DFT results

Formula & Space group & Method & Result \\
\hline
Mg$_3$Zn$_3$S$_5$Se & P3m1 & GGA-PBEsol & bulk modulus 64 GPa \\
Au$_2$HgSiS$_3$Te & Cm & HSE & mean distance from the Au site to its 4 nearest neighbours 2.691 Å \\